{"formula": "Ca6PtAu", "sg": "Amm2", "xc": "r²SCAN", "interband part of Im ε(ω) at a photon energy of 3 eV": 2.7, "interband part of Im ε(ω) at a photon energy of 5 eV": 3.8}
{"formula": "AcCs2O12Pu3", "sg": "C2/m", "xc": "r2SCAN+U", "saturation magnetic polarisation J_s [T]": 0.18}
{"formula": "Br4GaRb2Tl", "sg": "P2/m", "xc": "r2SCAN+rVV10 shifted to the HSE06 gap", "photon energy at which the direct absorption coefficient reaches 1 μm⁻¹ [eV]": 4.09, "theoretical absorption edge offset above E_g [eV]": 0.29, "photon energy at which the direct absorption coefficient reaches 10 μm⁻¹ [eV]": 4.64, "direct-transition absorption coefficient α(589 nm) [per μm]": 0.00, "photovoltaic efficiency limit of a 0.5 μm film from direct optical transitions [%]": 0.0}
{"formula": "CaAgSb", "sg": "P63/mmc", "xc": "r2SCAN+rVV10", "intraband plasma frequency [eV]": 0.50, "root-mean-square Fermi velocity [×10⁵ m/s]": 3.42, "bulk resistivity × electron mean free path [×10⁻¹⁶ Ω m²]": 792, "ω_p,min [eV]": 0.25, "maximum plasma energy ħω_p [eV]": 0.58, "ρ_0λ along the best axis [×10⁻¹⁶ Ω m²]": 603}
{"formula": "AuCa2NPt", "sg": "P4/mmm", "xc": "r²SCAN", "incompressibility [GPa]": 86}
{"formula": "La2Ir4Ga3Ge", "sg": "P-4m2", "xc": "r²SCAN", "elastic tensor component C11 [GPa]": 196, "elastic tensor component C12 [GPa]": 123, "elastic tensor component C13 [GPa]": 120, "elastic tensor component C33 [GPa]": 210, "elastic tensor component C44 [GPa]": 37.6, "elastic tensor component C66 [GPa]": 32.1}
{"formula": "CuO5Pd2", "sg": "C2/c", "xc": "r²SCAN", "incompressibility [GPa]": 188}
{"formula": "Cl6K2NaU", "sg": "P2_1/c", "xc": "r2SCAN+U", "conduction-band density-of-states effective mass [m₀]": 14, "conduction band effective density of states N_c at room temperature [cm^-3]": 1.3e+21, "separation between the lowest conduction band and the next one of the same spin [eV]": 0.00, "energy offset to the CBM of the other spin channel [eV]": 0.25, "hole density-of-states effective mass [m₀]": 33, "effective valence band density of states (300 K) [cm^-3]": 4.7e+21}